Y$_3$Ga$_2$PbGe [Cm] by mBEEF (remark: doubtful: it includes the strain energy of another functional's geometry) -> E$_{form}$ -0.75 eV per atom
SbAl$_7$P$_2$As$_6$ [Pm] by GFN1-xTB (tight binding) -> average volume per atom 21.3 Å³/atom